formula; symmetry; system; method; remark; result
monoclinic BaAgAuSiTe4; C2; conduction-band electrons; HSE06 + spin-orbit coupling; -; "absolute Seebeck coefficient S(T = 600 K) at doping level N = 1e+18 cm⁻³ -348 μV/K; absolute Seebeck coefficient S(T = 600 K) at doping level N = 1e+19 cm⁻³ -306 μV/K; absolute Seebeck coefficient S(T = 600 K) at doping level N = 1e+20 cm⁻³ -120 μV/K"
CeHf3O8; P-1; electrons; r2SCAN + spin-orbit coupling; The electrons are so heavy that they may hop rather than move in bands, which the calculation assumes; "absolute Seebeck coefficient S(T = 600 K) at doping level N = 1e+18 cm⁻³ -852 μV/K; absolute Seebeck coefficient S(T = 600 K) at doping level N = 1e+19 cm⁻³ -654 μV/K; absolute Seebeck coefficient S(T = 600 K) at doping level N = 1e+20 cm⁻³ -456 μV/K; absolute Seebeck coefficient S(T = 600 K) at doping level N = 1e+21 cm⁻³ -256 μV/K"
hexagonal AgCuAl2O4; P-6m2; conduction-band electrons; r2SCAN + spin-orbit coupling; The undoped crystal's own electrons and holes change the coefficient by 10 μV/K or more up to 10¹⁸ per cm³ at 900 K, and the second set's often at heavier doping and lower temperature too. Those values hang on the gap, and on giving electrons and holes the same relaxation time. r2SCAN usually makes a gap too narrow. HSE06 gives these bands a gap of 2.34 eV; "absolute Seebeck coefficient S(T = 600 K) at doping level N = 1e+18 cm⁻³ -580 μV/K; absolute Seebeck coefficient S(T = 600 K) at doping level N = 1e+19 cm⁻³ -382 μV/K; absolute Seebeck coefficient S(T = 600 K) at doping level N = 1e+20 cm⁻³ -194 μV/K; absolute Seebeck coefficient S(T = 600 K) at doping level N = 1e+21 cm⁻³ -46 μV/K"
monoclinic ZrS3; P21/m; conduction-band electrons; HSE06 + spin-orbit coupling; -; "absolute Seebeck coefficient S(T = 600 K) at doping level N = 1e+18 cm⁻³ -598 μV/K; absolute Seebeck coefficient S(T = 600 K) at doping level N = 1e+19 cm⁻³ -400 μV/K; absolute Seebeck coefficient S(T = 600 K) at doping level N = 1e+20 cm⁻³ -205 μV/K; absolute Seebeck coefficient S(T = 600 K) at doping level N = 1e+21 cm⁻³ -55 μV/K"
monoclinic BaRh2Si9; C2/c; hole-type charge carriers; HSE06 + spin-orbit coupling; -; "absolute Seebeck coefficient S(T = 600 K) at doping level N = 1e+18 cm⁻³ 180 μV/K; absolute Seebeck coefficient S(T = 600 K) at doping level N = 1e+19 cm⁻³ 367 μV/K; absolute Seebeck coefficient S(T = 600 K) at doping level N = 1e+20 cm⁻³ 250 μV/K; absolute Seebeck coefficient S(T = 600 K) at doping level N = 1e+21 cm⁻³ 92 μV/K"
defect chalcopyrite ZnAl2Se4; -; conduction-band electrons; HSE06 + spin-orbit coupling; -; "absolute Seebeck coefficient S(T = 600 K) at doping level N = 1e+18 cm⁻³ -391 μV/K; absolute Seebeck coefficient S(T = 600 K) at doping level N = 1e+19 cm⁻³ -204 μV/K; absolute Seebeck coefficient S(T = 600 K) at doping level N = 1e+20 cm⁻³ -86 μV/K"
ε-Bi2O3; -; hole-type charge carriers; r2SCAN + spin-orbit coupling; -; "absolute Seebeck coefficient S(T = 600 K) at doping level N = 1e+18 cm⁻³ 685 μV/K; absolute Seebeck coefficient S(T = 600 K) at doping level N = 1e+19 cm⁻³ 487 μV/K; absolute Seebeck coefficient S(T = 600 K) at doping level N = 1e+20 cm⁻³ 296 μV/K; absolute Seebeck coefficient S(T = 600 K) at doping level N = 1e+21 cm⁻³ 141 μV/K"
monoclinic Hg3Se2S; Cc; hole-type charge carriers; r2SCAN + spin-orbit coupling; The undoped crystal's own electrons and holes change the coefficient by 10 μV/K or more up to 10¹⁹ per cm³ at 300 K, up to 10²⁰ at 600 K and up to 10²⁰ at 900 K, and the second set's often at heavier doping and lower temperature too. Those values, of which some even have their sign reversed, hang on the gap, and on giving electrons and holes the same relaxation time. r2SCAN can close a real gap. HSE06 gives these bands no gap; "absolute Seebeck coefficient S(T = 600 K) at doping level N = 1e+18 cm⁻³ -38 μV/K; absolute Seebeck coefficient S(T = 600 K) at doping level N = 1e+19 cm⁻³ 10 μV/K; absolute Seebeck coefficient S(T = 600 K) at doping level N = 1e+20 cm⁻³ 196 μV/K; absolute Seebeck coefficient S(T = 600 K) at doping level N = 1e+21 cm⁻³ 93 μV/K"
orthorhombic CoPS; Pbca; hole-type charge carriers; HSE06 + spin-orbit coupling; -; "absolute Seebeck coefficient S(T = 600 K) at doping level N = 1e+18 cm⁻³ 605 μV/K; absolute Seebeck coefficient S(T = 600 K) at doping level N = 1e+19 cm⁻³ 407 μV/K; absolute Seebeck coefficient S(T = 600 K) at doping level N = 1e+20 cm⁻³ 216 μV/K; absolute Seebeck coefficient S(T = 600 K) at doping level N = 1e+21 cm⁻³ 78 μV/K"
monoclinic Ca3MoO6; P21/c; conduction-band electrons; HSE06 + spin-orbit coupling; -; "absolute Seebeck coefficient S(T = 600 K) at doping level N = 1e+18 cm⁻³ -703 μV/K; absolute Seebeck coefficient S(T = 600 K) at doping level N = 1e+19 cm⁻³ -505 μV/K; absolute Seebeck coefficient S(T = 600 K) at doping level N = 1e+20 cm⁻³ -314 μV/K; absolute Seebeck coefficient S(T = 600 K) at doping level N = 1e+21 cm⁻³ -151 μV/K"
tetragonal Cu2InGaSe4; I-4; conduction-band electrons; r2SCAN + spin-orbit coupling; The undoped crystal's own electrons and holes change the coefficient by 10 μV/K or more up to 10¹⁸ per cm³ at 600 K and up to 10¹⁹ at 900 K, and the second set's often at heavier doping and lower temperature too. Those values hang on the gap, and on giving electrons and holes the same relaxation time. r2SCAN usually makes a gap too narrow. HSE06 gives these bands a gap of 1.03 eV; "absolute Seebeck coefficient S(T = 600 K) at doping level N = 1e+18 cm⁻³ -192 μV/K; absolute Seebeck coefficient S(T = 600 K) at doping level N = 1e+19 cm⁻³ -100 μV/K"
trigonal CaZnO2; P3121; hole-type charge carriers; r2SCAN + spin-orbit coupling; The holes are so heavy that they may hop rather than move in bands, which the calculation assumes; "absolute Seebeck coefficient S(T = 600 K) at doping level N = 1e+18 cm⁻³ 855 μV/K; absolute Seebeck coefficient S(T = 600 K) at doping level N = 1e+19 cm⁻³ 656 μV/K; absolute Seebeck coefficient S(T = 600 K) at doping level N = 1e+20 cm⁻³ 458 μV/K; absolute Seebeck coefficient S(T = 600 K) at doping level N = 1e+21 cm⁻³ 261 μV/K"
orthorhombic CaTi2O5; Pmmn; hole-type charge carriers; HSE06 + spin-orbit coupling; -; "absolute Seebeck coefficient S(T = 600 K) at doping level N = 1e+18 cm⁻³ 812 μV/K; absolute Seebeck coefficient S(T = 600 K) at doping level N = 1e+19 cm⁻³ 614 μV/K; absolute Seebeck coefficient S(T = 600 K) at doping level N = 1e+20 cm⁻³ 416 μV/K; absolute Seebeck coefficient S(T = 600 K) at doping level N = 1e+21 cm⁻³ 225 μV/K"
rock-salt YSb; -; conduction-band electrons; r2SCAN + spin-orbit coupling; The undoped crystal's own electrons and holes change the coefficient by 10 μV/K or more up to 10²⁰ per cm³ at 300 K, up to 10²¹ at 600 K and up to 10²¹ at 900 K, and the second set's often at heavier doping and lower temperature too. Those values hang on the overlap, and on giving electrons and holes the same relaxation time. r2SCAN can close a real gap. HSE06 gives these bands no gap; "absolute Seebeck coefficient S(T = 600 K) at doping level N = 1e+18 cm⁻³ -16 μV/K; absolute Seebeck coefficient S(T = 600 K) at doping level N = 1e+19 cm⁻³ -16 μV/K; absolute Seebeck coefficient S(T = 600 K) at doping level N = 1e+20 cm⁻³ -17 μV/K; absolute Seebeck coefficient S(T = 600 K) at doping level N = 1e+21 cm⁻³ -21 μV/K"
tetragonal Pb3SnTe4; P4/mmm; conduction-band electrons; HSE06 + spin-orbit coupling; -; "absolute Seebeck coefficient S(T = 600 K) at doping level N = 1e+18 cm⁻³ -51 μV/K; absolute Seebeck coefficient S(T = 600 K) at doping level N = 1e+19 cm⁻³ -132 μV/K; absolute Seebeck coefficient S(T = 600 K) at doping level N = 1e+20 cm⁻³ -95 μV/K"
Ag3AsO4; P-43n; electrons; r2SCAN + spin-orbit coupling; The undoped crystal's own electrons and holes change the coefficient by 10 μV/K or more up to 10¹⁹ per cm³ at 300 K, up to 10¹⁹ at 600 K and up to 10²⁰ at 900 K, and the second set's often at heavier doping and lower temperature too. Those values hang on the gap, and on giving electrons and holes the same relaxation time. r2SCAN usually makes a gap too narrow. HSE06 gives these bands a gap of 1.23 eV; "absolute Seebeck coefficient S(T = 600 K) at doping level N = 1e+18 cm⁻³ -83 μV/K; absolute Seebeck coefficient S(T = 600 K) at doping level N = 1e+19 cm⁻³ -92 μV/K; absolute Seebeck coefficient S(T = 600 K) at doping level N = 1e+20 cm⁻³ -81 μV/K"